DFT results

Compound, Space group, Functional, Average volume per atom [Å^3/atom]
Cd₅Cu₃, "I4mm, no. 107", r²SCAN+D3(BJ)-ATM, 17